{"formula": "ordered Hf0.5Zr0.5O2", "sg": "Pc", "case": "Ga atom occupying a Hf lattice site neighboring a N atom occupying an O lattice site (GaHf–NO), polar orthorhombic phase, Hf and Zr in alternate (001) planes, charge +3, spin 1/2, on the O site with 1 Hf and 2 Zr at a mean 2.11 Å, about C1 symmetry, nucleus: Hf with 7 O at 2.09 to 2.27 Å, 2.98 Å from the atom with the most spin", "xc": "r2SCAN on HSE06 geometries", "remark": "the isotropic part lacks core polarization", "isotropic ¹⁷⁷Hf hyperfine coupling a [MHz]": 22.1, "axial ¹⁷⁷Hf hyperfine coupling b (A∥ = a + 2b) [MHz]": 1.89}
{"formula": "an O vacancy with added F near the interface of amorphous Al2O3 on monolayer WSe2", "case": "1.7 Å into the amorphous Al2O3 from interface 1", "xc": "r2SCAN+rVV10", "remark": "one site in one model; one charge is only metastable; the same calculation in HSE06 missed its lab check", "transition level above valence band of monolayer WSe2 (+1/0) [eV]": 1.44}
{"formula": "beryllium", "sg": "P63/mmc", "case": "in tension along [10-10], other stresses relaxed", "xc": "DFT-r2SCAN", "distance between the Be-Be neighbours that the load stretches most (at 12.5% tensile strain) [Å]": 2.479, "distance between the Be-Be neighbours that the load stretches most (at 15% tensile strain) [Å]": 2.522, "distance between the Be-Be neighbours that the load stretches most (at 17.5% tensile strain) [Å]": 2.565, "distance between the Be-Be neighbours that the load stretches most (at 20% tensile strain) [Å]": 2.607, "distance between the Be-Be neighbours that the load stretches most (at 22.5% tensile strain) [Å]": 2.650, "distance between the Be-Be neighbours that the load stretches most (at 25% tensile strain) [Å]": 2.693}
{"formula": "one In atom on free-standing pristine monolayer 1H-WSe2, at 2% biaxial tension", "case": "at the transition state for passing through", "xc": "r2SCAN+rVV10", "distance from the sheet's mid-plane [Å]": 1.26, "Bader charge of In [e]": 0.78, "Hirshfeld moment of In [μB]": 0.08, "net spin moment [μB]": 1, "shortest In-Se distance [Å]": 2.41, "shortest In-W distance [Å]": 2.65}
{"formula": "oxidative addition reaction Ir(CH2CHCH2)(CO)2 + CH3CH2I → Ir(CH2CHCH2)(C2H5)I(CO)2 in the gas phase", "xc": "ωB97M-V//ωB97X-D3(BJ)", "remark": "this method missed its lab check on transition metals' reaction enthalpies; the path may end in a higher isomer of the product", "reaction enthalpy at 298 K [kJ/mol]": -91.8, "Gibbs energy of reaction at 100 °C and 1 bar [kJ/mol]": -20.8, "Gibbs energy of reaction at 200 °C and 1 bar [kJ/mol]": -1.5, "Gibbs energy of reaction at 300 °C and 1 bar [kJ/mol]": 17.7, "Gibbs energy of reaction at 400 °C and 1 bar [kJ/mol]": 36.7}
{"formula": "clean Rh(111)", "case": "ordered monolayer of the phosphonic acid C11H25O3P (R-PO(OH)2 → RPO3H* + ½ H2, R = undecyl), 4.02 molecules per nm², 1 per cell", "xc": "r2SCAN+rVV10 on rev-vdW-DF2 geometries", "remark": "this kind of calculation missed its lab check; such changes were mostly too negative", "change in work function on coating [eV]": -1.24}
{"formula": "non-crystalline In-Ga oxide of metal composition In:Ga = 3:1", "case": "O atom (of those within 4 Å) whose 1s level changes most at an O vacancy (charge 0)", "xc": "r2SCAN with a full core hole", "remark": "such values missed their lab check; a learned potential made the glass; some sites may ionize in a larger cell; some sites aren't minima in HSE06; some sites include a lasting rearrangement of the glass", "centroid of the O K-edge absorption (over 528 to 548 eV, with 1 eV broadening, calibrated to ZnO's measured peak, mean over the 5 sites where it's bonded to 4 In) [eV]": 538.00, "centroid of the O K-edge absorption (over 528 to 548 eV, with 1 eV broadening, calibrated to ZnO's measured peak, mean over the 3 sites where it's bonded to 1 In and 2 Ga) [eV]": 538.89, "shift of the onset of the O K-edge absorption (relative to the same atom without the defect, mean over 28 sites) [eV]": -0.31, "shift of the onset of the O K-edge absorption (relative to the same atom without the defect, lowest of 28 sites) [eV]": -0.88, "shift of the onset of the O K-edge absorption (relative to the same atom without the defect, highest of 28 sites) [eV]": 0.65, "scatter (1σ) of the shift of the onset of the O K-edge absorption (over 28 sites) [eV]": 0.34}
{"formula": "α-cristobalite SiO2(101) with 4.9 single silanols per nm²", "case": "N atom (bonded to 2 C and Mg; accepting an H bond from O; one of 4 alike) of intact adsorbed bis(N,N'-diisopropylacetamidinato)magnesium, coverage 0.61 per nm²", "xc": "r2SCAN on r2SCAN+rVV10 geometries", "remark": "at best metastable, as a reacted form is lower", "Bader charge of N (ground state) [e]": -1.39, "Bader charge of N (with the core hole, counting its charge) [e]": -1.25, "adsorbate's gain of Bader electrons with the core hole (which overstates the charge transfer)": 0.11, "range of the initial-state N 1s shifts over the like atoms (highest less lowest) [eV]": 0.11}
{"formula": "post-reaction complex for the gas-phase ligand metathesis TaH(CH3)3Cl + AlH3 → TaH2(CH3)3 + AlH2Cl", "case": "singlet", "xc": "ωB97M-V//ωB97X-D3(BJ)", "remark": "not checked against measurements", "enthalpy at 298 K relative to the separated reactants [kJ/mol]": -166.1}
{"formula": "a-InGaZnO4 cooled at a rate of 270 × 10¹² K/s", "case": "In atom (with a share of the trapped electrons; neighbours O at 2.16, 2.22, 2.23 and 2.34 Å; nearest metal Zn at 2.61 Å; 1.88 Å from the defect) at an O vacancy with one H 3.6 Å away (charge -1; as H on metal; the missing O was bonded to 2 In and 1 Ga; the metals nearest to the vacant site are Zn at 1.5 Å, In at 1.9 Å, Zn at 2.1 Å, Zn at 2.6 Å and Ga at 3.0 Å)", "xc": "DFT-r2SCAN", "remark": "such values missed their lab check, which had only other elements; a learned potential made the glass; metals trap two of the electrons, and in HSE06 such forms are almost never as stable as charge +1; includes a lasting rearrangement of the glass", "quadrupole coupling C_Q of ¹¹⁵In [MHz]": -383, "field-gradient asymmetry η": 0.49}
{"formula": "the aqueous cleavage of the Si-N bond of Si(OH)F2-NHSiH3 (a cluster model of silicon nitride) by H2F3⁻", "case": "3 further explicit waters, etchant at 1 mol/L, associative path", "xc": "ωB97M-V/C-PCM//B3LYP-D4", "remark": "this method missed its lab check; no saddle was found, so a constrained structure stands in for it", "Gibbs energy of the third transition state relative to the separated reactants (Si-N breaks, 25 °C) [kJ/mol]": -3.7}
{"formula": "non-crystalline In-Ga oxide of metal composition In:Ga = 1:2", "case": "O atom (bonded to 3 In and 1 Ga at 1.98 to 2.24 Å), defect-free, quenched sample 6", "xc": "LAK on r2SCAN geometries", "remark": "such values missed their lab check; a learned potential made the glass", "quadrupole coupling C_Q of ¹⁷O [MHz]": 3.42}
{"formula": "wurtzite AlN", "sg": "P63mc", "case": "Pt on Al's site, net spin 1 μB at charge -2 and 0 μB at charge -3", "xc": "DFT-HSE06", "remark": "the carrier changes its orbital on the way; such barriers missed their lab check, and real ones can be far lower", "classical capture barrier from the configuration-coordinate curves (electron capture at charge -2) [eV]": 0.07, "Marcus capture barrier (electron capture at charge -2) [eV]": 0.04}
{"formula": "osmium", "sg": "P63/mmc", "case": "substrate-free layer, 1.08 nm thick, parallel to the (0001) plane, 5 atomic layers, with 7.7 O atoms/nm² adsorbed in an ordered layer on the top face, 300 K, current along [1-100]", "xc": "PBEsol on rescaled r2SCAN geometries", "remark": "not checked against measurements", "ballistic conductance per width (Fermi level shifted by -0.2 eV) [G₀/nm]": 16.6, "ballistic conductance per width (Fermi level shifted by -0.1 eV) [G₀/nm]": 17.0, "ballistic conductance per width (Fermi level shifted by +0.1 eV) [G₀/nm]": 16.8, "ballistic conductance per width (Fermi level shifted by +0.2 eV) [G₀/nm]": 17.2}
{"formula": "monoclinic HfO2", "sg": "P21/c", "case": "C on O's site next to Lu on Hf's site, charge 0, spin 1/2, on the O site with 3 Hf at a mean 2.08 Å, about C1 symmetry, nucleus: O with 1 C at 1.47 Å and 3 Hf at 2.21 to 2.22 Å, 1.47 Å from the atom with the most spin", "xc": "PBEsol on HSE06 geometries", "isotropic ¹⁷O hyperfine coupling a [MHz]": -4.70, "axial ¹⁷O hyperfine coupling b (A∥ = a + 2b) [MHz]": -11.5, "quadrupole coupling eQVzz/h of ¹⁷O [MHz]": -6.95, "net spin on the atom (in its Voronoi cell) [electrons]": 0.072}
{"formula": "an O vacancy with added 2 H near the interface of amorphous Al2O3 on amorphous SiO2", "case": "5.2 Å into the amorphous Al2O3 from interface 1", "xc": "DFT-r2SCAN", "remark": "one site in one model; a nearby site is lower; a lower state of another sort isn't counted; includes a wider rearrangement of the stack; a lower structure may be missing; the passivant doesn't stay bonded at the defect; an unsure charge correction; not checked against measurements", "binding energy (positive if bound) relative to 2 free H atoms (Fermi level at the VBM of amorphous Al2O3) [eV]": 8.50}
{"formula": "N interstitial near the SiO2/Si3N4 interface", "case": "3.1 Å into the amorphous Si3N4 from interface 1, bonded to 1 N + 2 Si at charge +1, bonded to 3 Si at charge -3, Fermi level at the VBM of amorphous Si3N4, against N2 molecules", "xc": "DFT-HSE06", "remark": "one site in one model; not checked against measurements", "formation energy (charge +1) [eV]": 0.71, "formation energy (charge 0) [eV]": 1.58, "formation energy (charge -1) [eV]": 3.15, "formation energy (charge -2) [eV]": 6.52, "formation energy (charge -3) [eV]": 9.62}
{"formula": "Si–Br bond cleavage by F⁻ in Si(SiH3)3–Br (a cluster model of halogen-etched silicon) in aqueous solution", "case": "no further explicit waters, etchant at 1 mol/L, direct path with no adduct", "xc": "DLPNO-CCSD(T)/CBS//B3LYP-D4 plus ωB97M-V/SMD solvation", "remark": "this method missed its lab check; the change with temperature is unreliable; rough, as its top isn't a saddle; with so few waters the barrier may be far off", "log10 of the Eyring rate per bond in s⁻¹ (80 °C, 1 mol/L of etchant)": 9.0}
{"formula": "non-crystalline In-Zn oxide of metal composition In:Zn = 1:1", "case": "In atom (neighbours O at 2.09, 2.09, 2.11, 2.20 and 2.26 Å; nearest metal Zn at 3.21 Å; 4.7 Å from the defect) at an O vacancy holding one H (charge 0; as H on metal; the missing O was bonded to 3 In; nearest metals In at 2.0 Å, In at 2.3 Å, Zn at 2.8 Å, In at 2.8 Å and Zn at 3.2 Å)", "xc": "LAK on r2SCAN geometries", "remark": "a learned potential made the glass; it may ionize in a larger cell; this form is never the stable one in HSE06", "net s spin on the atom (in its PAW sphere) [electrons]": 0.002, "net p spin on the atom (in its PAW sphere) [electrons]": 0.001, "net d spin on the atom (in its PAW sphere) [electrons]": 0.001}
{"formula": "monoclinic (P21/c) HfO2 with La on 6.25% of the cation sites and Nb on 6.25% of the cation sites", "case": "clamped to the polar phase's (001) plane at 0% biaxial strain, in its own lowest orientation, one quasi-random Hf28La2Nb2O64 cell", "xc": "DFT-r2SCAN", "remark": "not checked against measurements", "energy relative to the polar Pca21 film [meV per formula unit]": -31.5}
{"formula": "unsupported 6-cation-layer (111) slab cleaved from ferroelectric o-ZrO2 (Pca21)", "case": "polar axis c, with 1 × (OH⁻ added on the positive face and H⁺ added on the negative face), doped with 2 Y for Zr and 1 O vacancy per 46 Å² cell, dopants in the outermost cation layer at the polarization's positive face", "xc": "r2SCAN+rVV10", "remark": "not checked against measurements; includes a lasting rearrangement of the host; sensitive to the arrangement of H", "change on doping in the vacuum-level step (polarization's positive face minus polarization's negative face) [eV]": -0.80}
{"formula": "bare hexagonal La2O3(0001) surface", "case": "Si atom (in Cl3Si; bonded to 3 Cl, and to O of the surface) of reacted SiCl4 (split into Cl3Si (on La and O) and Cl (on La)), coverage 0.83 per nm²", "xc": "PBEsol ΔSCF on r2SCAN+rVV10 geometries", "remark": "not checked against measurements; other products may be lower; a little less sure, as it converged slowly", "core-level Si 2p3/2 binding-energy shift (relative to Si bonded to 4 Cl in gaseous SiCl4) [eV]": -2.05}
{"formula": "single Cu adatom at an A step (with a square microfacet) of Mg(0001)", "xc": "DFT-PBEsol", "remark": "the same calculation in r2SCAN+rVV10 missed its lab check on barriers; the adatom is metastable, as it's lower once it enters or rearranges the surface", "hopping barrier on the upper terrace [eV]": 0.034, "hopping barrier along the step's foot [eV]": 0.533, "barrier for descending the step by a hop, from its upper edge [eV]": 0.292, "Ehrlich-Schwoebel barrier by a hop (descent saddle less terrace saddle) [eV]": 0.258, "barrier for descending the step by exchange, from its upper edge [eV]": 0.030, "Ehrlich-Schwoebel barrier by exchange (descent saddle less terrace saddle) [eV]": -0.004}
{"formula": "P-4m2 InAlP2 with 6.8×10²⁰ Zn atoms/cm³ occupying 6.25% of the In positions", "case": "ordered alloy, periodic array of neutral dopants, at the undoped r2SCAN lattice, no spin-orbit coupling", "xc": "DFT-r2SCAN", "remark": "the same calculation in HSE06 missed its lab check", "calculated change in the band gap on doping (between the host-like band edges) [eV]": -0.007}
{"formula": "a free-standing (100) film of 6 cation layers cut from antipolar orthorhombic (Pbca) ZrO2", "case": "indexed on a 10.1 × 5.3 × 5.1 Å cell, with 1 × (O replaced by 2 Cl) on each face per 27 Å² cell", "xc": "one-shot HSE06 on r2SCAN+rVV10 orbitals and geometries", "remark": "not checked against measurements; the bare film is only metastable", "energy change from the bare film (per O replaced by 2 Cl, taking up HCl and giving off H2O, negative if favorable) [eV]": -1.347, "change in ionisation energy from the bare film (from the bulk band edge, mean of both faces) [eV]": 1.26}
{"formula": "α-AlF3(01-12) at its sixfold site", "case": "reaction Al* + 3 F* + Sn(acac)2(g) → Al vacancy + AlF2(acac)(g) + SnF(acac)(g) at a top Al atom (originally bonded to 6 F), 1.92 nm² cell", "xc": "RPBE//r2SCAN+rVV10", "remark": "r2SCAN+rVV10 missed its lab check on which materials etch", "overall reaction energy per atom removed [eV]": 1.87}
{"formula": "Si(111)-(2×2) in the adatom/rest-atom reconstruction, adsorbate-free", "case": "etch step CH3F(g) → CH3 (on 1 Si) + F (on 1 Si) (CH3F breaking its C-F bond), 1.54 nm² cell", "xc": "r2SCAN+rVV10", "F-C distance at the transition state (a bond that the reaction breaks) [Å]": 1.73, "lower bound on the transition state's imaginary frequency [cm-1]": 505}
{"formula": "NH3-promoted aqueous hydrolysis of the Si-Si bond of SiH(SiH3)F-SiH3 (Si cluster model)", "case": "3 further explicit waters, etchant at 1 mol/L, associative path", "xc": "ωB97M-V/C-PCM//B3LYP-D4", "remark": "this method missed its lab check; the change with temperature is unreliable", "log10 of the Eyring rate per bond in s⁻¹ (80 °C, 1 mol/L of etchant)": 3.9}
{"formula": "CH2CH2I* → C2H4* + I* on Co(0001)", "xc": "harmonic transition-state theory on r2SCAN+rVV10//rev-vdW-DF2", "remark": "the same calculation in rev-vdW-DF2 missed its lab check on barriers; no saddle, as the path falls straight to the products; a reactant or product has no intact minimum", "log10 of the backward rate constant in s⁻¹ (300 °C, per site at unit coverages)": -7.4}
{"formula": "a 5-atom Nb cluster on hydroxylated α-Al2O3(0001), with 15.3 bridging OH per nm²", "case": "lowest heaped or upright form", "xc": "r2SCAN+rVV10", "shortest Nb-Nb distance within the cluster [Å]": 2.29, "shortest distance to a surface O atom [Å]": 2.27, "net Bader charge on the cluster [e]": 0.36, "net Hirshfeld spin moment on the cluster [μB]": 1.0, "adhesion energy against the free cluster frozen in this shape (positive if bound) [eV]": 3.37}
{"formula": "a 4-atom Mn cluster on monolayer 1T-PtSe2", "case": "unreacted with the surface", "xc": "r2SCAN+rVV10", "remark": "this method missed its lab check; rests on an intact structure that is metastable against reacting with the surface; its magnetic state differs between methods; the flat form isn't level", "energy of the heaped or upright form less the flat-lying form [eV]": -0.04}
{"formula": "Ru2Al3", "sg": "I4/mmm", "case": "Co migration by the vacancy mechanism, on Ru's site, paired with a vacancy of Ru", "xc": "PBEsol on r2SCAN geometries", "remark": "not checked against measurements; an upper bound; activation energies built on it missed their lab check", "migration barrier (within the (001) plane) [eV]": 3.20, "upper bound on the migration barrier (in all three dimensions) [eV]": 5.96, "top of the highest hop in which the guest moves (above the lowest guest-vacancy pair) [eV]": 2.89}